Simulation summary

Crystal & Case & Functional & Remark & ¹⁷O quadrupole coupling C_Q (eQV_zz/h) [MHz] \\
\hline
low-density non-crystalline InGaZnO$_{4}$ (mass density 5.24 g/cm³) & O atom (bonded to 1 Ga and 2 Zn; 3.82 Å from the defect) at an O vacancy (charge +2; the missing O was bonded to 2 In, 1 Ga and 1 Zn; nearest metals Zn at 1.9 Å, Ga at 2.0 Å, In at 2.3 Å, In at 3.1 Å and In at 3.6 Å) & HSE06 on r2SCAN geometries & such values missed their lab check; a learned potential made the glass; includes a lasting rearrangement of the glass & 4.23 \\